Computed values

Formula	System	Functional	Remark	Result
Hf0.5Zr0.5O2 + 6.25 at.% Y (cation basis), orthorhombic Pbca, antipolar, with 1.56% of O sites empty to balance the dopant charge	on a (001) polar-phase template at -3% epitaxial strain, in its own energetically favored orientation, one Hf15Zr15Y2O63 quasirandom configuration	DFT (r2SCAN)	not checked against measurements	minimum pseudocubic lattice parameter 4.915 Å; intermediate pseudocubic lattice parameter 5.120 Å; largest pseudocubic lattice parameter 5.312 Å
low-density a-InGaZnO4 (ρ = 5.24 g/cm³)	Ga atom (neighbours O at 1.83, 1.83 and 1.88 Å; H at 1.59 Å; nearest metal Zn at 3.06 Å; 1.59 Å from the defect) at an O vacancy holding two H (charge 0; as two H on metals; the missing O was bonded to 2 Ga and 2 Zn; nearest metals Ga at 1.8 Å, Zn at 2.1 Å, Ga at 2.7 Å, Zn at 2.7 Å and Zn at 3.6 Å)	DFT (r2SCAN)	not checked against measurements; a learned potential made the glass; includes a lasting rearrangement of the glass; with the core hole its sign may differ	initial-state Ga 1s core-level shift (CLS) from the mean Ga binding energy in the defect-free film 0.08 eV; initial-state Ga 1s core-level shift (CLS) from the same atom's binding energy in the pristine structure 0.09 eV
clean α-quartz SiO2(0001) terminated with Si–O–Si bridges	reaction H2S → SH* + H* (dissociative adsorption), simulation cell of area 1.44 nm²	r2SCAN+rVV10	the saddle covers only part of the step; the saddle may be that of another motion; charges from the smooth valence density	total Bader charge of the atoms that came from the gas (at the transition state) 0.02 e
CH2CH(ads) → CH2C(ads) + H(ads) on the Rh(211) surface	-	r2SCAN+rVV10//rev-vdW-DF2	not checked against measurements; the slab's lower magnetic state isn't used	surface reaction energy ΔE, each adsorbate in its own cell -0.56 eV